Simulation summary

crystal & case & theory & remark & result \\
\hline
Si–O bond cleavage in Si(OSiH$_{3}$)F$_{2}$-OSiH$_{3}$ (a cluster model of SiO$_{2}$) by H$_{2}$O$_{2}$ in aqueous solution with the reagent's O–O bond left intact & 3 additional explicit water molecules, 1 M etchant, associative pathway, not the lowest path found & ωB97M-V/C-PCM//B3LYP-D4 & this method missed its lab check & ΔG‡ at 25 °C (maximum rise in G from the reactants or any prior minimum) 78.6 kJ mol⁻¹ \\
reaction SiF$_{3}$-OH + H2O (Si–O cleavage, aq) & extra explicit H2O: 3, medium: pure water, mechanism: associative & PBE0-D3(BJ)/SMD//B3LYP-D4 & this method missed its lab check & ΔG‡ at 25 °C (maximum rise in G from the reactants or any prior minimum) 23.0 kJ mol⁻¹; base-10 logarithm of the per-bond Eyring rate (s⁻¹) in neat water at 25 °C 8.8 \\
splitting of the silicon model compound Si(SiH$_{3}$)(OH)$_{2}$-SiH$_{3}$ at the Si-Si bond by H$_{3}$PO$_{4}$ in water & 3 additional explicit water molecules, 1 M etchant, associative pathway, not the lowest path found & ωB97M-V/C-PCM//B3LYP-D4 & this method missed its lab check & ΔG‡ at 25 °C (maximum rise in G from the reactants or any prior minimum) 95.0 kJ mol⁻¹ \\
Si–Sn bond cleavage in SiH$_{2}$(OH)-SnH$_{3}$ (a cluster model of SiGeSn) by HF in aqueous solution & 3 additional explicit H₂O, etchant at 1 mol L⁻¹, alternative pathway (direct, no adduct) rather than the lowest found & r²SCAN-D4/SMD//B3LYP-D4 & this method missed its lab check & ΔG‡ at 25 °C (maximum rise in G from the reactants or any prior minimum) 51.9 kJ mol⁻¹ \\
the aqueous cleavage of the Si-C bond of Si(OH)3-CH2SiH3 (a cluster model of SiC or SiCO) by H3PO4 & 3 further explicit waters, etchant at 1 mol/L, an alternative to the lowest path found, direct path with no adduct & ωB97M-V/C-PCM//B3LYP-D4 & this method missed its lab check & ΔG‡ at 25 °C (maximum rise in G from the reactants or any prior minimum) 156.9 kJ mol⁻¹ \\
the aqueous cleavage of the Si-N bond of Si(OSi(OH)3)(OH)2-NHSiH3 (a cluster model of nitride with silica on it) by HF with H3O⁺ & 3 further explicit waters, etchant at 1 mol/L, its parts already together, associative path & LC-ωPBE-D3(BJ)/SMD//B3LYP-D4 & this method missed its lab check; ωB97M-V's Si-N barriers are far below those from measured etch rates & ΔG‡ at 25 °C (maximum rise in G from the reactants or any prior minimum) 33.5 kJ mol⁻¹; log₁₀(k$_{TST}$/s⁻¹) per bond (25 °C, [preassociated etchant] = 1 M) 6.9 \\
the aqueous cleavage of the Ge-Si bond of Ge(GeH3)(SiH3)(OH)-SiH3 (a cluster model of SiGe) by HF & 3 further explicit waters, etchant at 1 mol/L, direct path with no adduct & ωB97M-V/SMD//B3LYP-D4 & this method missed its lab check; ωB97M-V's barriers for Ge and SiGe are far above those from measured etch rates & ΔG‡ at 25 °C (maximum rise in G from the reactants or any prior minimum) 154.1 kJ mol⁻¹; log10 of the pseudo-first-order Eyring rate constant per bond in s⁻¹ at 25 °C and 1 mol/L etchant -14.2; Eyring log(k$_{2}$/M⁻¹ s⁻¹) per bond at 25 °C and infinite dilution -14.2 \\
H$_{3}$PO$_{4}$-promoted hydrolytic cleavage of the Si–N bond of Si(OSiH$_{3}$)(NH$_{2}$)$_{2}$-NHSiH$_{3}$ (a cluster representing silicon oxynitride) in water & with 3 extra explicit water molecules and 1 M etchant, via an associative route & ωB97M-V/C-PCM//B3LYP-D4 & this method missed its lab check; probably overstates the barrier, as another protonated group would leave first; ωB97M-V's Si-N barriers are far below those from measured etch rates & ΔG‡ at 25 °C (maximum rise in G from the reactants or any prior on- or off-path minimum) 96.3 kJ mol⁻¹; log10 of the pseudo-first-order Eyring rate constant per bond in s⁻¹ at 25 °C and 1 mol/L etchant -4.1 \\
neutral hydrolysis of the Ge–H bond of SiGe in aqueous media (cluster model: Ge(SiH$_{3}$)F$_{2}$–H) & extra explicit H2O: 3, medium: pure water, mechanism: associative & DLPNO-CCSD(T)/CBS//B3LYP-D4 plus ωB97M-V/SMD solvation & this method missed its lab check; ωB97M-V's barriers for Ge and SiGe are far above those from measured etch rates & ΔG‡ at 25 °C (maximum rise in G from the reactants or any prior minimum) 134.0 kJ mol⁻¹; base-10 logarithm of the per-bond Eyring rate (s⁻¹) in neat water at 25 °C -10.7 \\
the aqueous cleavage of the In-N bond of In(OH)2(H2O)-NH2 (a cluster model of InN) by acid hydrolysis with H3O⁺ & 3 further explicit waters, etchant at 1 mol/L, hydrolysis & r²SCAN-D4/SMD//B3LYP-D4 & this method missed its lab check; the metal has fewer neighbors than in many solids, so may react far more easily than its film; the metal may hold too few waters; ωB97M-V's barriers on metals are below measured ones & ΔG‡ at 25 °C (maximum rise in G from the reactants or any prior minimum) 48.2 kJ mol⁻¹; log10 of the pseudo-first-order Eyring rate constant per bond in s⁻¹ at 25 °C and 1 mol/L etchant 4.3 \\
the aqueous cleavage of the Si-N bond of Si(NHSiH3)2F-NHSiH3 (a cluster model of silicon nitride) by NH2O⁻ & 3 further explicit waters, etchant at 1 mol/L, associative path & PBE0-D3(BJ)/SMD//B3LYP-D4 & this method missed its lab check; ωB97M-V's Si-N barriers are far below those from measured etch rates & ΔG‡ at 25 °C (maximum rise in G from the reactants or any prior minimum) 57.4 kJ mol⁻¹; log10 of the pseudo-first-order Eyring rate constant per bond in s⁻¹ at 25 °C and 1 mol/L etchant 2.7 \\
Si–O bond cleavage in SiF$_{3}$-OGe(OH)$_{3}$ (a cluster model of SiGe oxide) by HF in aqueous solution & with 3 extra explicit water molecules and 1 M etchant, via an associative route & PBE0-D3(BJ)/SMD//B3LYP-D4 & this method missed its lab check & ΔG‡ at 25 °C (maximum rise in G from the reactants or any prior minimum) 32.7 kJ mol⁻¹; log10 of the pseudo-first-order Eyring rate constant per bond in s⁻¹ at 25 °C and 1 mol/L etchant 7.1 \\
reaction of the HfO$_{2}$ model cluster Hf(OH)$_{3}$-OHf(OH)$_{3}$ with HF$_{2}$⁻ and NH$_{4}$⁺ in water that breaks the Hf–O bond & 1 M pre-complexed etchant, +3 explicit H2O, new metal-ligand bond forms first & r²SCAN-D4/SMD//B3LYP-D4 & this method missed its lab check; the metal has fewer neighbors than in many solids, so may react far more easily than its film; the metal may hold too few waters; ωB97M-V's barriers on metals are below measured ones; forms with a further bridge, which can be much lower, were left out & ΔG‡ at 25 °C (maximum rise in G from the reactants or any prior on- or off-path minimum) 79.3 kJ mol⁻¹; log₁₀(k$_{TST}$/s⁻¹) per bond (25 °C, [preassociated etchant] = 1 M) -1.1 \\
aqueous-phase reaction of the F⁻ ion with the hydrogen-terminated Si10 cage that cleaves the Si(OH)$_{2}$-Si bond at an edge site representing the (100) surface & with 3 extra explicit water molecules and 1 M etchant, via an associative route & r²SCAN-D4/SMD//B3LYP-D4 & this method missed its lab check & ΔG‡ at 25 °C (maximum rise in G from the reactants or any prior minimum) 31.8 kJ mol⁻¹; log10 of the pseudo-first-order Eyring rate constant per bond in s⁻¹ at 25 °C and 1 mol/L etchant 7.2 \\
aqueous Si-O scission with the HF/H$_{3}$O⁺ pair as the etchant (SiF$_{3}$-OSiF$_{3}$ cluster for SiO$_{2}$) & explicit solvation by 3 extra waters, 1 molar etchant in preassociated form, associative channel & PBE0-D3(BJ)/SMD//B3LYP-D4 & this method missed its lab check; rough, as its top isn't a saddle & ΔG‡ at 25 °C (maximum rise in G from the reactants or any prior minimum) 46.1 kJ mol⁻¹; log₁₀(k$_{TST}$/s⁻¹) per bond (25 °C, [preassociated etchant] = 1 M) 4.7 \\
cleavage of the Ti–O bond by aqueous F⁻ in the Ti(OH)$_{3}$-OTi(OH)$_{3}$ cluster model of TiO$_{2}$ & 1 M etchant, 3 more waters treated explicitly, bond from the metal to the incoming group forms first & LC-ωPBE-D3(BJ)/SMD//B3LYP-D4 & this method missed its lab check; the metal has fewer neighbors than in many solids, so may react far more easily than its film; the metal may hold too few waters; ωB97M-V's barriers on metals are below measured ones; forms with a further bridge, which can be much lower, were left out & ΔG‡ at 25 °C (maximum rise in G from the reactants or any prior minimum) 41.7 kJ mol⁻¹; log10 of the pseudo-first-order Eyring rate constant per bond in s⁻¹ at 25 °C and 1 mol/L etchant 5.5 \\
the aqueous oxidation of the Si-Si bond of SiH2(OH)-SiF3 (a cluster model of silicon) by HO2⁻ & 3 further explicit waters, etchant at 1 mol/L, an alternative to the lowest path found, multistep oxidation & ωB97M-V/SMD//B3LYP-D4 & this method missed its lab check & ΔG‡ at 25 °C (maximum rise in G from the reactants or any prior minimum) 37.5 kJ mol⁻¹ \\
Si–Cl cleavage through HF-assisted water attack on SiCl$_{2}$(OH)-Cl in aqueous solution & 3 additional explicit water molecules, 1 M etchant, associative pathway, not the lowest path found & ωB97M-V/C-PCM//B3LYP-D4 & this method missed its lab check & ΔG‡ at 25 °C (maximum rise in G from the reactants or any prior minimum) 54.8 kJ mol⁻¹ \\
the aqueous oxidation of the Si-Si bond of SiH2(SiH3)-SiH3 (a cluster model of silicon) by HO2⁻ & 3 further explicit waters, etchant at 1 mol/L, multistep oxidation & LC-ωPBE-D3(BJ)/SMD//B3LYP-D4 & this method missed its lab check & ΔG‡ at 25 °C (maximum rise in G from the reactants or any prior minimum) 72.5 kJ mol⁻¹; log10 of the pseudo-first-order Eyring rate constant per bond in s⁻¹ at 25 °C and 1 mol/L etchant 0.1 \\
aqueous-phase reaction in which H$_{2}$O$_{2}$ oxidizes the Ge-H bond of a Ge(SiH$_{3}$)$_{3}$-H cluster used to model SiGe & 3 additional explicit water molecules, 1 M etchant, single-step oxidation & r²SCAN-D4/SMD//B3LYP-D4 & this method missed its lab check; B3LYP-D4 and ωB97M-V disagree, so the saddle may be misplaced; ωB97M-V's barriers for Ge and SiGe are far above those from measured etch rates & ΔG‡ at 25 °C (maximum rise in G from the reactants or any prior minimum) 86.3 kJ mol⁻¹; log10 of the pseudo-first-order Eyring rate constant per bond in s⁻¹ at 25 °C and 1 mol/L etchant -2.3 \\
the aqueous cleavage of the B-O bond of B(OH)2-OSi(OH)3 (a cluster model of borosilicate glass) by acid hydrolysis with H3O⁺ & 3 further explicit waters, etchant at 1 mol/L, associative path & DLPNO-CCSD(T)/CBS//B3LYP-D4 plus ωB97M-V/SMD solvation & this method missed its lab check; probably too high, as the hydronium must stay beside the bond & ΔG‡ at 25 °C (maximum rise in G from the reactants or any prior minimum) 83.1 kJ mol⁻¹; log10 of the pseudo-first-order Eyring rate constant per bond in s⁻¹ at 25 °C and 1 mol/L etchant -1.8 \\
the aqueous cleavage of the Si-O bond of Si(OH)2F-OH by HF & 3 further explicit waters, etchant at 1 mol/L, associative path & DLPNO-CCSD(T)/CBS//B3LYP-D4 plus ωB97M-V/SMD solvation & this method missed its lab check & ΔG‡ at 25 °C (maximum rise in G from the reactants or any prior minimum) 48.9 kJ mol⁻¹; log10 of the pseudo-first-order Eyring rate constant per bond in s⁻¹ at 25 °C and 1 mol/L etchant 4.2 \\
aqueous hydrolysis of the Si-N bond of Si(NHSiH$_{3}$)$_{2}$(OH)-NHSiH$_{3}$ (Si3N4 cluster model) assisted by ethylenediamine (EDA) & with 3 extra explicit water molecules and 1 M etchant, via an associative route & PBE0-D3(BJ)/SMD//B3LYP-D4 & this method missed its lab check; ωB97M-V's Si-N barriers are far below those from measured etch rates & ΔG‡ at 25 °C (maximum rise in G from the reactants or any prior minimum) 66.5 kJ mol⁻¹; log10 of the pseudo-first-order Eyring rate constant per bond in s⁻¹ at 25 °C and 1 mol/L etchant 1.1 \\
oxidation of the Ge–Ge bond in the Ge model cluster Ge(GeH$_{3}$)$_{3}$-GeH$_{3}$ by aqueous H$_{2}$O$_{2}$ & 3 additional explicit water molecules, 1 M etchant, single-step oxidation & PBE0-D3(BJ)/SMD//B3LYP-D4 & this method missed its lab check; B3LYP-D4 and ωB97M-V disagree, so the saddle may be misplaced; ωB97M-V's barriers for Ge and SiGe are far above those from measured etch rates & ΔG‡ at 25 °C (maximum rise in G from the reactants or any prior minimum) 154.1 kJ mol⁻¹; log10 of the pseudo-first-order Eyring rate constant per bond in s⁻¹ at 25 °C and 1 mol/L etchant -14.2 \\
Si-N bond breaking by acid hydrolysis (H$_{3}$O⁺ in water, Si3N4 cluster model Si(NHSiH$_{3}$)(OH)$_{2}$-NHSiH$_{3}$) & 3 additional explicit water molecules, 1 M etchant, associative pathway, not the lowest path found & r²SCAN-D4/SMD//B3LYP-D4 & this method missed its lab check; ωB97M-V's Si-N barriers are far below those from measured etch rates & ΔG‡ at 25 °C (maximum rise in G from the reactants or any prior minimum) 45.4 kJ mol⁻¹ \\
the aqueous cleavage of the Si-Si bond of Si(SiH3)F2-SiH3 (a cluster model of silicon) by water (helped by NH3) & 3 further explicit waters, etchant at 1 mol/L, associative path & LC-ωPBE-D3(BJ)/SMD//B3LYP-D4 & this method missed its lab check & ΔG‡ at 25 °C (maximum rise in G from the reactants or any prior minimum) 61.7 kJ mol⁻¹; log10 of the pseudo-first-order Eyring rate constant per bond in s⁻¹ at 25 °C and 1 mol/L etchant 2.0 \\
Ge–Sn bond cleavage in Ge(OH)$_{3}$-SnH$_{3}$ (a cluster model of GeSn) by HF in aqueous solution & with 3 extra explicit water molecules and 1 M etchant, via an associative route & ωB97M-V/SMD//B3LYP-D4 & this method missed its lab check & ΔG‡ at 25 °C (maximum rise in G from the reactants or any prior minimum) 135.0 kJ mol⁻¹; log10 of the pseudo-first-order Eyring rate constant per bond in s⁻¹ at 25 °C and 1 mol/L etchant -10.9; Eyring log(k$_{2}$/M⁻¹ s⁻¹) per bond at 25 °C and infinite dilution -10.9 \\
wet-etch step in which aqueous H$_{3}$O⁺ hydrolyzes the Si-C bond of a Si(OH)$_{3}$-CH$_{2}$SiH$_{3}$ cluster representing SiC or SiCO & 1 further explicit water, etchant at 1 mol/L, an alternative to the lowest path found, direct path with no adduct & LC-ωPBE-D3(BJ)/SMD//B3LYP-D4 & this method missed its lab check; with so few waters the separated reactants lie too high, so the etchant seems too reactive & ΔG‡ at 25 °C (maximum rise in G from the reactants or any prior minimum) 151.2 kJ mol⁻¹ \\
Si–H oxidation in SiH(GeH$_{3}$)F–H (SiGe model cluster) by HO$_{2}$⁻(aq) & 1 M etchant, +3 explicit H2O, multi-step oxidation & PBE0-D3(BJ)/SMD//B3LYP-D4 & this method missed its lab check & ΔG‡ at 25 °C (maximum rise in G from the reactants or any prior minimum) 54.5 kJ mol⁻¹; log10 of the pseudo-first-order Eyring rate constant per bond in s⁻¹ at 25 °C and 1 mol/L etchant 3.3 \\
the aqueous cleavage of the Si-N bond of Si(NHSiH3)2F-NHSiH3 (a cluster model of silicon nitride) by HF with HCl & 3 further explicit waters, etchant at 1 mol/L, its parts already together, associative path & ωB97M-V/C-PCM//B3LYP-D4 & this method missed its lab check; ωB97M-V's Si-N barriers are far below those from measured etch rates & ΔG‡ at 25 °C (maximum rise in G from the reactants or any prior minimum) 42.7 kJ mol⁻¹; log₁₀(k$_{TST}$/s⁻¹) per bond (25 °C, [preassociated etchant] = 1 M) 5.3 \\
solution-phase Si-Si bond oxidation of Si(SiH$_{3}$)F$_{2}$-SiH$_{3}$ (Si cluster model, oxidizer: H$_{2}$SO$_{5}$, solvent: water) & 3 extra explicit H2O, preassociated etchant at 1 mol/L, multistep oxidation & r²SCAN-D4/SMD//B3LYP-D4 & this method missed its lab check & ΔG‡ at 25 °C (maximum rise in G from the reactants or any prior minimum) 52.9 kJ mol⁻¹; log₁₀(k$_{TST}$/s⁻¹) per bond (25 °C, [preassociated etchant] = 1 M) 3.5 \\
breaking of the Si-Si bond by HF in aqueous solution (SiGe modeled as the cluster SiH(GeH$_{3}$)$_{2}$-SiH$_{3}$) & extra explicit H2O: 3, etchant: 1 mol/L, pathway: direct, no adduct & ωB97M-V/SMD//B3LYP-D4 & this method missed its lab check & ΔG‡ at 25 °C (maximum rise in G from the reactants or any prior minimum) 119.0 kJ mol⁻¹; log10 of the pseudo-first-order Eyring rate constant per bond in s⁻¹ at 25 °C and 1 mol/L etchant -8.1; Eyring log(k$_{2}$/M⁻¹ s⁻¹) per bond at 25 °C and infinite dilution -8.1 \\